Simulation summary

Calculations on an ordered monolayer of the sulfonic acid C6H6O3S (R-SO3H → RSO3* + ½ H2, R = phenyl) on clean Pt(111) single-crystal surface (areal density 5 nm⁻², 2-molecule supercell) with rev-vdW-DF2 (remark: includes a rearrangement of the surface) yield a mean number of surface anchoring bonds of 3 per molecule and a mean O_ads–Pt_surf bond length of 2.28 Å.
With rev-vdW-DF2, we obtain for interstitial O beneath the N-terminated (10-11) surface of ε-TaN (least tightly bound of 8 adsorbed O per cell (9.5 per nm²), incorporated at its most favorable site up to 2.15 Å into the slab, with the others kept on the surface) (remark: the layer reconstructs the surface, and other reconstructions may be lower; a whole plane shifted sideways, so it may depend on the slab's size) a lowest of the three vibrational frequencies of O (host atoms fixed) of 394 cm^-1, a second lowest of the three O normal-mode frequencies in a rigid host of 511 cm^-1 and a wavenumber ν̃ of the highest of three localised oxygen vibrations in a static lattice of 527 cm^-1.
Calculations on the reaction Ni* + 2 Cl* + 2 CH3OH(g) → Ni(OCH3)2(g) + 2 HCl(g) at the added Ni atom (originally bonded to 4 Cl) on NiCl2(10-14) with a single NiCl2 unit added (surface unit cell of 1.44 nm²) with ωB97M-V//r²SCAN+rVV10 (remark: r2SCAN+rVV10 missed its lab check on which materials etch) yield an energy change of the overall reaction per etched atom of 3.06 eV.
With r²SCAN, we obtain for Hf-site Ca paired with an O-site vacancy (Ca_Hf–V_O) in monoclinic hafnium oxide (O site with Hf coordination number 3 and average bond distance 2.08 Å, supercell moment 1 μB for charge +1, 0 μB for charge 0) (remark: one charge is never the lowest (negative U); one charge would lose its carrier to a band; the host also self-traps holes; from an extrapolated curve; such barriers missed their lab check, and real ones can be far lower) a classical barrier for hole capture at charge state 0 (configuration-coordinate diagram) of 0.21 eV and a Marcus barrier for valence-band hole capture by the 0 charge state of 0.24 eV.
With ωB97M-V/C-PCM//B3LYP-D4, we obtain for the aqueous reaction H2O2 + Si(OH)3(SiH2PH2) → H2O + Si(OH)3(OSiH2PH2) (undissociated molecules at 1 mol/L in pure water, no explicit solvent) (remark: checked against only a few measurements) a Gibbs free energy change for the reaction at 25 °C of -552.2 kJ/mol.
Calculations on SiH2CH3 adsorbed on Si-terminated TaSi2(10-12) precovered with 6.5 I per nm² (1.53 nm² cell) with optB88-vdW//rev-vdW-DF2 (remark: the same calculation in rev-vdW-DF2 missed its lab check on clean surfaces; an adsorbed state may be short-lived; the search may have missed a lower arrangement of the layer) yield a ΔEf (vs. CH4(g), SiH4(g), H2(g)) of 0.73 eV and an E_ads − E_ads(clean surface), positive if weaker of 1.35 eV.
With GGA-PBEsol, we obtain for wurtzite ZnO containing 8.33 at.% cadmium relative to total cations (single-domain (0001) epitaxial film, +3% biaxial strain, alloy modeled by one Zn44Cd4O48 SQS) (remark: the same calculation in r2SCAN+rVV10 missed its lab check; the gap is narrow, which makes responses unsure) an out-of-plane d33,f of a substrate-clamped film of 11.91 pm/V.
Calculations on an In atom (bonded to 5 O; 2.96 Å from the defect) at an O vacancy (charge 0; the missing O was bonded to 1 In, 1 Ga and 1 Zn; nearest metals Ga at 1.7 Å, Zn at 1.7 Å, In at 2.2 Å, In at 3.0 Å and Zn at 3.3 Å) in amorphous mixed oxide of indium, gallium and zinc in the atomic proportions 2:1:3 with r²SCAN (remark: such values missed their lab check, which had only other elements; a learned potential made the glass) yield an indium-115 quadrupolar coupling C_Q of 212 MHz and an asymmetry parameter η of the electric field gradient tensor of 0.61.
Calculations on N on O's site near the interface of amorphous HfO2 on amorphous InGaZn4O7 (1.7 Å into the amorphous HfO2 from interface 2, at a site bonded to 3 Hf, Fermi level at the VBM of amorphous InGaZn4O7, against N2 molecules and O2 molecules) with HSE (remark: one site in one model; includes a wider rearrangement of the stack; not checked against measurements) yield a formation energy (q = -1) of 7.12 eV.
Calculations on Ru at an interstitial site (Ru_i) in ordered In0.25Al0.75P (space group P-43m, #215) (ordered alloy) with DD-RSH-CAM (remark: a lower state may be missing; less sure for a partly filled d or f shell; this method missed its lab check) yield a (2+/+) defect level above the top of the valence band of 0.72 eV, a (2+/+) defect level below the bottom of the conduction band of 1.83 eV, a (+/0) defect level above the top of the valence band of 1.22 eV and a (+/0) defect level below the bottom of the conduction band of 1.32 eV.
With rev-vdW-DF2, we obtain for RuCl2(CO)3* → RuCl2(CO)2* + CO* on Ru(0001) precovered with 23.6 B atoms/nm² (1.02 nm² surface supercell) (remark: this method missed its lab check on clean surfaces' barriers; the surface itself rearranges; the layer has a lower arrangement that the search missed; the barrier may be too high, as the path starts above the reactants' lowest state; the saddle has no imaginary mode on a rigid slab; the search may have missed a lower arrangement of the layer; a lower path, on which other bonds change too, may exist) an activation energy from the adsorbed reactant of 0.51 eV.
Calculations on an ordered monolayer of the carboxylic acid C13H10O2 (R-COOH → RCOO* + ½ H2, R = biphenyl-4-yl) on bare Ir(111) (5.24 molecules per nm², 2 per cell) with optB88-vdW on rev-vdW-DF2 geometries (remark: this kind of calculation missed its lab check; such changes were mostly too negative; noisy by about 0.05 eV) yield a ΔΦ of -2.46 eV.